First-principles data

r2SCAN+rVV10 predicts that PH₃/m-ZrO₂(-111), hydroxylated (terminal OH: 2.3 nm⁻², bridging OH: 2.3 nm⁻², H₂O: 2.3 nm⁻²) (coverage 0.75 per nm², intact) has a slab deformation energy of 0.09 eV, an adsorbate preparation energy of 0.04 eV, an adsorbate-surface interaction energy relative to the deformed fragments of -0.78 eV, a non-local van der Waals contribution to the adsorption energy of -0.21 eV, a change in zero-point energy upon adsorption of 0.07 eV and a highest harmonic wavenumber of the adsorbate of 2460 cm^-1.